Simulation summary

1. Y4Se3S (space group Pm-3m, no. 221), neutral antisite S on the Se sublattice (SSe), pure-element reservoirs, 32-atom supercell: PET-OMAD-S (machine-learned potential) E_form -0.6 eV